First-principles data

AsS (Pbcn), self-trapped hole by r²SCAN+rVV10 (remark: no self-trapped carrier was found) -> trapping energy 0.00 eV
NpAsSe (P2$_{1}$/m, No. 11) by DFT (r2SCAN) -> volume 23.7 Å³ per atom